amorphous HfO2 with 6.7 OH per nm², surface Hf atom (bonded to 7 O; 2.6 Å below the adsorbate-free surface's top heavy atom) beside intact adsorbed Sn(NMe2)4, coverage 0.84 per nm²; PBEsol ΔSCF on r2SCAN+rVV10 geometries (remark: its lab check passed, but had no case like this; one small patch, and a learned potential made the glass; its calibration, in a metal, may not carry over; at best metastable, as a reacted form is lower; a bond of the surface opens; less sure for a transition metal in a compound); Hf 4f7/2 XPS peak position on a binding-energy scale zeroed at the adsorbate-free surface's vacuum level and calibrated with one measured line 20.69 eV